Calculated properties

| Compound | Space group | Case | Theory | Remark | Result |
|---|---|---|---|---|---|
| SnGe | #216 | Al dopant on a Sn site (Al_Sn), 12.5% Al substitution | DFT-PBEsol | doubtful | density of states within about 0.4 eV of the Fermi energy 0.168 states/eV per atom |
| TaWCSi | #2 | neutral antisite W on the Si sublattice (W_Si), +1.2% biaxial epitaxial strain on (001) (ordered-phase indexing), 24-atom simulation cell | DFT-PBEsol | - | density of states within about 0.4 eV of the Fermi energy 0.439 states/eV per atom |
| Co2NiCu | Pmm2 | Pt substituting for Cu, 12.5% Pt | DFT-PBEsol | - | density of states within about 0.4 eV of the Fermi energy 1.079 states/eV per atom; electron spin polarization in an energy window around EF -68.54 %; net spin magnetic moment per cell 32.27 μB; largest local magnetic moment (spin contribution) 1.754 μB |
| SnGeBi2Sb2Se8 | - | nanosheet | PBE+D3(BJ) | - | density of states within about 0.4 eV of the Fermi energy 0.143 states/eV per atom |
| BaPd2As2 | P2/m | neutral Ba vacancy, 30-atom cell | rSCAN | - | density of states within about 0.4 eV of the Fermi energy 0.453 states/eV per atom |
| RuCuAl4 | P4/mmm | neutral Al vacancy, 24-atom cell | DFT-PBEsol | - | density of states within about 0.4 eV of the Fermi energy 0.369 states/eV per atom |
| 6R-tantalum disulphide | - | - | r2SCAN+SOC | - | density of states within about 0.4 eV of the Fermi energy 0.503 states/eV per atom |
| L10 PdAu | - | - | WC | doubtful | density of states within about 0.4 eV of the Fermi energy 0.731 states/eV per atom |
| CoPt3Si4 | #6 | neutral Si monovacancy (V_Si) (next to 1 Co and 5 Pt), 32-atom simulation cell | r2SCAN+rVV10 | - | density of states within about 0.4 eV of the Fermi energy 0.259 states/eV per atom |
| WMoN2 | #25 | C dopant on a N site (C_N) (next to 2 Mo and 4 W), substituted fraction x = 1/16 | DFT-PBEsol | - | density of states within about 0.4 eV of the Fermi energy 0.501 states/eV per atom |
| LuRu3B2 | #191 | - | DFT-r2SCAN | - | density of states within about 0.4 eV of the Fermi energy 0.633 states/eV per atom |
| TiVSiGe | #6 | Zn dopant on a Ge site (Zn_Ge), -0.8% biaxial strain in the (010) plane (indexed on the ordered cell), 1 in 6 | DFT-PBE | - | density of states within about 0.4 eV of the Fermi energy 0.680 states/eV per atom |